Calculated properties

| Crystal | Case | Theory | Remark | Intensity-weighted mean harmonic frequency [cm^-1] | Vibrational wavenumber in the harmonic approximation with hydrogen exchanged for deuterium [cm^-1] |
|---|---|---|---|---|---|
| SiO$_{2}$(101) (α-cristobalite, 4.9 single silanols/nm²) | band of the Si-O stretch of OH bonded to Si (mixed with the motion of the slab's own bonds; bend of OH bonded to Si; the higher in wavenumber of 2 such; 6 modes per cell) at the reacting site after the step O-H* + MoOCl4 → O-MoOCl3* + HCl, 1.6 nm² cell | r2SCAN+rVV10 | such values missed their lab check in r2SCAN+rVV10; the product may have lower forms | 973 | 954 |